First-principles data

Compound & Space group & System & Method & Ground-state direct-exciton binding energy [eV] & E$_X$ (lowest bright state) [eV] & BSE refractive index at 589 nm \\
\hline
Li2SnO3 & Cmmm & +1.2% uniaxial strain along [100] & HSE06+BSE & 0.511 & 3.912 & 1.905 \\